Simulation summary

* ScCu12 intermetallic [I4/mmm, #139]: r2SCAN absorptive part of the interband relative permittivity at 3 eV 12, absorptive part of the interband relative permittivity at 5 eV 4.3
* YCo2B2C [I4/mmm, #139]: r2SCAN absorptive part of the interband relative permittivity at 3 eV 10, absorptive part of the interband relative permittivity at 5 eV 6.3
* YSc2In9 intermetallic [P4/mmm, #123]: r2SCAN absorptive part of the interband relative permittivity at 3 eV 13, absorptive part of the interband relative permittivity at 5 eV 6.9
* Y6SeS5 [C2/m, #12]: r2SCAN absorptive part of the interband relative permittivity at 3 eV 1.5, absorptive part of the interband relative permittivity at 5 eV 3.7